Computed values

1. Br$_2$ on the Si(100)-(2×1):H surface, one H on every dimer atom, coverage 0.85 per nm², reacted: split into 2 × Br (on Si), 1 Br-Br bond opened: rev-vdW-DF2//r²SCAN+rVV10 (remark: not checked against measurements; other products may be lower) reactive adsorption energy from the gas (negative if exothermic) -2.63 eV